Calculations on the (100) face of CsMnP (cesium manganese phosphide) (P4/nmm, #129) (5.7 Å thin film) with GGA-PBEsol yield a N(E) within ~0.2 eV of E_F of 0.593 states/eV per atom, a spin polarisation of the electronic states near the Fermi level of -16.79 % and a largest local magnetic moment (spin contribution) of 2.577 Bohr magnetons.
With r²SCAN, we obtain for In substituting for Ti in pyrophanite (MnTiO3) (R-3) (1 in 8) a total spin moment m_s of the cell of 1 Bohr magnetons and a largest local magnetic moment (spin contribution) of 4.436 Bohr magnetons.